HfMoGe (Pnma), (100) surface, 3.5 Å film | r2SCAN | surface formation energy: 2.6 J m⁻²
(010)-oriented orthorhombic Nb₅Mo surface (Cmmm), film 13.7 angstroms in thickness | LDA | vacuum work function: 4.4 eV
monoclinic AuAgS₄ (P2/c) | LDA | calculated energy band gap: 0.4 eV
D022 niobium trialuminide, In-for-Al substitution (site 2 of 2), 3.7% In-doped | HSE06 | density of electronic states g(E) within roughly 0.4 eV on either side of the Fermi level: 0.129 states/eV per atom
MgAuIn (P-62m), neutral Au-on-Mg antisite, 27-atom cell, from the pure elements | r²SCAN+rVV10 (remark: doubtful: it includes the strain energy of another functional's geometry) | defect formation energy: 0.8 eV
(110)-oriented tetragonal Rh₄Al surface (I4/m), film 16.9 angstroms in thickness | PET-OMAD-S (machine-learned potential) | surface formation energy: 2.6 J m⁻²
tetragonal Ru₂Rh₂NiAl₅ (P4mm) | HSE06 (remark: doubtful: it includes the strain energy of another functional's geometry) | formation enthalpy: -1.1 eV atom⁻¹
orthorhombic Zn₂Hg₂SSeTe₂ (Pmm2) | r2SCAN | mean atomic volume: 28 A^3/atom
tetragonal PuGa₆ (P4/nbm) | PBEsol (remark: not the ground state) | unit-cell edge length a: 5.839 Å | c lattice constant: 7.593 Å; vs measured: a = 5.942, c = 7.617 Å (Ga6Pu type)
MgSc₂Ir, (110)-oriented slab, ~9 Å thick, indexed on the ordered crystal's axes, outermost Ir replaced by Ru | optB86b-vdW (remark: doubtful) | density of electronic states g(E) within roughly 0.2 eV on either side of the Fermi level: 0.882 states/eV per atom
monoclinic Cd₂HgO₃ (Cc) | SevenNet-0+D3(BJ) (machine-learned potential) | Voigt–Reuss–Hill shear modulus: 32.90 GPa | E_Hill: 87.91 GPa | highest zone-center phonon frequency of the computed cell: 494.3 1/cm | excess enthalpy over a mechanical mixture of C2/c HgO and C2/c CdO: 18.24 meV per atom | Hill-averaged Poisson ratio: 0.336 | longitudinal sound velocity v_l (polycrystalline): 3.790 km s⁻¹
HfMoO4 (I41/amd), (110) surface, 3.5 Å film | HSE06 | VBM depth below vacuum: 4.5 eV